RbYS2 (R-3m); HSE06@PBE; theoretical minimum direct energy gap: 4.051 eV
WMo2Si6 (C222), -1.5% biaxial strain in the (010) plane; GGA-PBEsol; maximum distance from W to its first-shell neighbors: 2.683 Å; (010) out-of-plane strain: 0.803 %
CoPdNiSi6 (Imm2), uniaxial [010] strain of +1.6%, laterally clamped; r²SCAN; near-Fermi-level density of states (DOS, window half-width ≈ 0.2 eV): 0.150 states/eV per atom; total energy per atom referenced to zero strain: 2.256 meV per atom; uniaxial tensile stress (negative in compression): 3.292 GPa
Pb2ZrSnO6 (Pmm2); GLLB-SC; theoretical E_gap: 4.27 eV